Computed values

Formula & System & Theory & Remark & Energy referenced to the polar Pca21 structure [meV per formula unit] \\
\hline
Pbca Hf$_{0.5}$Zr$_{0.5}$O$_{2}$ doped with 6.25% La on the cation sublattice, with 1.56% charge-compensating plus 3.12% uncompensated vacancies on the O sublattice & fully relaxed, single Hf$_{15}$Zr$_{15}$La$_{2}$O$_{61}$ SQS & HSE06 on r²SCAN+rVV10 geometries & not checked against measurements & -2.3 \\
Hf$_{0.75}$Zr$_{0.25}$O$_{2}$ (Pbcn, SG 60) with magnesium at 3.12% of cation sites, charge neutrality being kept by oxygen vacancies at 1.56% of oxygen sites & fully relaxed, single Hf$_{23}$Zr$_{8}$MgO$_{63}$ SQS & DFT-r2SCAN & not checked against measurements & 45.3 \\
Hf$_{0.5}$Zr$_{0.5}$O$_{2}$ (monoclinic, P21/c) with an S anion-site fraction of 6.25% & fully relaxed, single Hf$_{16}$Zr$_{16}$O$_{60}$S$_{4}$ SQS & DFT-PBEsol & not checked against measurements & -67.6 \\
P42/nmc tetragonal Hf$_{0.75}$Zr$_{0.25}$O$_{2}$, Ca on 6.25% of cation sites, compensating O vacancies on 3.12% of O sites & fully relaxed, single Hf$_{23}$Zr$_{7}$Ca$_{2}$O$_{62}$ SQS & DFT (LDA) & the same calculation in r2SCAN+rVV10 missed its lab check; the tetragonal cell is distorted, and is tetragonal only on average & -23.1 \\
P21/c HfO$_{2}$ co-doped with 12.5% Al and 6.25% Si on the cation sublattice, charge-compensated by vacancies on 3.12% of O sites & fully relaxed, single Hf$_{26}$Al$_{4}$Si$_{2}$O$_{62}$ SQS & DFT (LDA) & not checked against measurements & -76.6 \\
Mg,Ta co-doped antipolar orthorhombic Pbca HfO$_{2}$ with 6.25% Mg and 12.5% Ta on the cation sites & fully relaxed, single Hf$_{26}$Ta$_{4}$Mg$_{2}$O$_{64}$ SQS & DFT-PBEsol & not checked against measurements & -10.7 \\
Ta/N co-substituted tetragonal ZrO$_{2}$ of space group P42/nmc, with Ta on 6.25% of cation sites and N on 3.12% of anion sites & fully relaxed, single Zr$_{30}$Ta$_{2}$O$_{62}$N$_{2}$ SQS & HSE06 on r²SCAN+rVV10 geometries & the same calculation in r2SCAN+rVV10 missed its lab check & 32.3 \\
germanium and tin co-doped tetragonal-phase ZrO$_{2}$ (P42/nmc), at 3.12% and 3.12% of cation sites, respectively & fully relaxed, single Zr$_{30}$GeSnO$_{64}$ SQS & DFT-r2SCAN & the same calculation in r2SCAN+rVV10 missed its lab check & 1.6 \\
P42/nmc tetragonal Hf$_{0.5}$Zr$_{0.5}$O$_{2}$, Eu on 6.25% of cation sites, compensating O vacancies on 1.56% of O sites & fully relaxed, single Hf$_{15}$Zr$_{15}$Eu$_{2}$O$_{63}$ SQS & r²SCAN+rVV10 & this method missed its lab check & 19.0 \\
Si,Ti co-doped antipolar orthorhombic Pbca HfO$_{2}$ with 6.25% Si and 6.25% Ti on the cation sites & fully relaxed, single Hf$_{28}$Si$_{2}$Ti$_{2}$O$_{64}$ SQS & HSE06 on r²SCAN+rVV10 geometries & not checked against measurements; the polar phase is strongly distorted & 45.5 \\
monoclinic (P21/c) ZrO2 with La on 12.5% of the cation sites and Mo on 6.25% of the cation sites & stress-free, one quasi-random Zr26La4Mo2O64 cell & DFT-r2SCAN & not checked against measurements; the monoclinic phase is strongly distorted & -32.7 \\
P21/c Hf$_{0.5}$Zr$_{0.5}$O$_{2}$ co-doped with 6.25% Al and 6.25% Gd on the cation sublattice, charge-compensated by vacancies on 3.12% of O sites & fully relaxed, single Hf$_{14}$Zr$_{14}$Al$_{2}$Gd$_{2}$O$_{62}$ SQS & HSE06 on r²SCAN+rVV10 geometries & not checked against measurements; a more distorted form of the stress-free monoclinic phase is lower & -50.3 \\